r²SCAN gives TaPd2 [Immm] (-2.25% biaxial strain in the (100) plane, other dimensions held) a lowest optical phonon at the zone centre (negative if imaginary) of 131.6 cm⁻¹.
HISS predicts that Sn4CdTe5 [I4/m] has a volume of 31 Å³/atom.
HSE06 gives Cd2SiGeN4 [I-4] a volume of 12 Å³/atom.
rVV10 gives VTe2 [P-6m2] (remark: without LO-TO splitting) a highest zone-center phonon of 273 cm-1.